DFT results

Zn$_{5}$Y [P6/mmm, no. 191]
functional: DFT-r2SCAN
density ρ: 6.95 g/cm^3
energy above the convex hull of competing phases: -5 meV per atom
cohesive energy: 2.26 eV atom⁻¹
D(E$_{F}$): 0.30 per eV per atom

Ca3Cu12Sn16VO48 [Fmm2]
functional: DFT-HSE06
density ρ: 6.66 g/cm^3
energy above the convex hull of competing phases: 68 meV per atom

Al$_{3}$Fe$_{4}$Si [Im$\bar{3}$m, no. 229], no spin
functional: DFT-r2SCAN
density ρ: 6.23 g/cm^3
cohesive energy: 4.42 eV atom⁻¹
D(E$_{F}$): 1.125 per eV per atom

Al$_{6}$Ni$_{5}$ [Immm, no. 71]
functional: DFT-r2SCAN
density ρ: 5.50 g/cm^3
energy above the convex hull of competing phases: 24 meV per atom
cohesive energy: 4.71 eV atom⁻¹
D(E$_{F}$): 0.41 per eV per atom

BiRu2O6 [P-31m]
functional: DFT-r2SCAN
density ρ: 7.31 g/cm^3
energy above the convex hull of competing phases: 30 meV per atom
cohesive energy: 4.71 eV atom⁻¹

TiZrSe$_{4}$ [P2/m, no. 10]
functional: r²SCAN+D4
density ρ: 5.20 g/cm^3
energy above the convex hull of competing phases: 20 meV per atom

Al$_{4}$GaSb$_{5}$ [Imm2, no. 44]
functional: DFT-r2SCAN
density ρ: 4.45 g/cm^3
energy above the convex hull of competing phases: 2 meV per atom
cohesive energy: 3.25 eV atom⁻¹

PbTi$_{3}$C$_{2}$ [P6$_{3}$/mmc, no. 194]
functional: DFT-r2SCAN
density ρ: 7.58 g/cm^3
energy above the convex hull of competing phases: -17 meV per atom
cohesive energy: 6.15 eV atom⁻¹
D(E$_{F}$): 0.34 per eV per atom

Rh$_{3}$Cr$_{2}$ [I4/mmm, no. 139]
functional: DFT-r2SCAN
density ρ: 10.13 g/cm^3
energy above the convex hull of competing phases: 24 meV per atom
cohesive energy: 4.79 eV atom⁻¹
D(E$_{F}$): 1.01 per eV per atom

Nb$_{3}$CP [Cmcm, no. 63]
functional: DFT-r2SCAN
density ρ: 7.58 g/cm^3
energy above the convex hull of competing phases: 13 meV per atom
cohesive energy: 6.89 eV atom⁻¹
D(E$_{F}$): 0.54 per eV per atom

gamma-In$_{2}$Se$_{3}$ [P6$_{1}$, no. 169]
functional: r²SCAN+rVV10
density ρ: 5.36 g/cm^3
energy above the convex hull of competing phases: -20 meV per atom
cohesive energy: 3.35 eV atom⁻¹
measured: In2Se3 (P63/mmc): density = 5.67 g/cm³; In2Se3 (phase not stated): cohesive energy = 3.05 eV per atom (heats of formation)

AlLiS$_{2}$ [I$\bar{4}$2d, no. 122]
functional: DFT-r2SCAN
density ρ: 2.06 g/cm^3
energy above the convex hull of competing phases: -87 meV per atom
cohesive energy: 4.24 eV atom⁻¹

LiRhIn4 [I4/mcm]
functional: r²SCAN+rVV10
density ρ: 7.72 g/cm^3
energy above the convex hull of competing phases: 41 meV per atom
cohesive energy: 3.34 eV atom⁻¹
D(E$_{F}$): 0.41 per eV per atom

CdCuAgSiS$_{4}$ [I$\bar{4}$, no. 82]
functional: r²SCAN+rVV10
density ρ: 4.50 g/cm^3
energy above the convex hull of competing phases: 10 meV per atom
cohesive energy: 3.81 eV atom⁻¹

InCs$_{3}$O$_{3}$ [C2/m, no. 12]
functional: DFT-r2SCAN
density ρ: 5.25 g/cm^3
energy above the convex hull of competing phases: 8 meV per atom
cohesive energy: 3.36 eV atom⁻¹

Ag$_{2}$TeBr$_{6}$ [R$\bar{3}$, no. 148]
functional: r²SCAN+D4
density ρ: 5.12 g/cm^3
energy above the convex hull of competing phases: 4 meV per atom

Zn$_{4}$CsP$_{3}$ [P4/mmm, no. 123]
functional: DFT-r2SCAN
density ρ: 4.72 g/cm^3
energy above the convex hull of competing phases: -46 meV per atom
cohesive energy: 2.51 eV atom⁻¹

Ca$_{2}$Ba$_{2}$P$_{2}$O [I4/mmm, no. 139]
functional: r²SCAN+rVV10
density ρ: 4.04 g/cm^3
energy above the convex hull of competing phases: -67 meV per atom
cohesive energy: 4.63 eV atom⁻¹

Te$_{2}$SO$_{7}$ [Pmn2$_{1}$, no. 31]
functional: r²SCAN+rVV10
density ρ: 4.65 g/cm^3
energy above the convex hull of competing phases: -45 meV per atom
cohesive energy: 4.07 eV atom⁻¹
measured: density = 4.61 g/cm³ (calculated from X-ray cell)

Li12Pa3MoSe16 [P1]
functional: DFT-r2SCAN
density ρ: 5.14 g/cm^3
energy above the convex hull of competing phases: 43 meV per atom
cohesive energy: 3.99 eV atom⁻¹

Nb2RuB2 [P4/mnc]
functional: DFT-r2SCAN
density ρ: 8.64 g/cm^3
energy above the convex hull of competing phases: 33 meV per atom
cohesive energy: 7.00 eV atom⁻¹
D(E$_{F}$): 0.54 per eV per atom

Al$_{8}$Cu$_{4}$Th [I4/mmm, no. 139]
functional: r²SCAN+rVV10
density ρ: 5.85 g/cm^3
energy above the convex hull of competing phases: 7 meV per atom
cohesive energy: 4.36 eV atom⁻¹
D(E$_{F}$): 0.36 per eV per atom

CdBa$_{2}$Se$_{3}$ [Pnma, no. 62]
functional: DFT-PBEsol
density ρ: 5.72 g/cm^3
energy above the convex hull of competing phases: -30 meV per atom

Ni$_{3}$Fe$_{2}$(SeO$_{3}$)$_{6}$·2H$_{2}$O [P$\bar{1}$, no. 2]
functional: r²SCAN+U+rVV10
density ρ: 4.35 g/cm^3
energy above the convex hull of competing phases: -9 meV per atom

CuTiSi [Pnma, no. 62]
functional: DFT-r2SCAN
density ρ: 5.68 g/cm^3
energy above the convex hull of competing phases: -39 meV per atom
cohesive energy: 4.99 eV atom⁻¹
D(E$_{F}$): 0.56 per eV per atom

Lu$_{6}$N$_{5}$ [C2/m, no. 12]
functional: DFT-r2SCAN
density ρ: 11.57 g/cm^3
energy above the convex hull of competing phases: 16 meV per atom
cohesive energy: 6.40 eV atom⁻¹
D(E$_{F}$): 0.17 per eV per atom

ScInS3 [Cmc21]
functional: r²SCAN+rVV10
density ρ: 3.65 g/cm^3
energy above the convex hull of competing phases: 52 meV per atom
cohesive energy: 4.66 eV atom⁻¹

Pt$_{7}$TiCa$_{2}$As$_{2}$P [I$\bar{4}$m2, no. 119]
functional: DFT-r2SCAN
density ρ: 12.18 g/cm^3
energy above the convex hull of competing phases: 4 meV per atom
cohesive energy: 5.41 eV atom⁻¹
D(E$_{F}$): 0.35 per eV per atom

W$_{5}$V$_{3}$ [P4/mmm, no. 123]
functional: DFT-r2SCAN
density ρ: 15.03 g/cm^3
energy above the convex hull of competing phases: 2 meV per atom
cohesive energy: 6.82 eV atom⁻¹
D(E$_{F}$): 0.47 per eV per atom

WRh$_{7}$Mn$_{6}$La$_{2}$O$_{24}$ [P$\bar{1}$, no. 2]
functional: DFT-HSE06
density ρ: 7.35 g/cm^3
energy above the convex hull of competing phases: 91 meV per atom

Y$_{3}$Gd$_{5}$O$_{12}$ [C2/c, no. 15]
functional: DFT-r2SCAN
density ρ: 6.69 g/cm^3
energy above the convex hull of competing phases: 0 meV per atom
cohesive energy: 7.11 eV atom⁻¹

hcp Zr
functional: DFT-PBEsol
density ρ: 6.74 g/cm^3
energy above the convex hull of competing phases: 10 meV per atom
D(E$_{F}$): 0.99 per eV per atom
measured: density = 6.53 g/cm³ (hcp, 298 K, uncertain)